DFT results

Calculations on the (112) surface of CaAl4 in I4/mmm with r2SCAN yield a surface energy of 0.7 J/m².